Simulation summary

According to PBEsol on HSE06 geometries, a Mg atom occupying an Al lattice site complexed with a C atom occupying an O lattice site in alpha-aluminum oxide (R3̄c, rhombohedral) (charge 0, spin 1/2, about C1 symmetry, nucleus: Mg with 5 O at 1.94 to 2.17 Å, part of the defect, 2.44 Å from the atom with the most spin) has a ²⁵Mg NQCC of 6.93 MHz and an integrated spin magnetization in the atom's Voronoi volume of 0.028 electrons. According to r2SCAN-D4//ωB97X-D3(BJ), gaseous BH(iPr)2 (name: diisopropylborane) (remark: this method's mean absolute error is over its lab check's limit) has a vertical IP of 9.34 eV.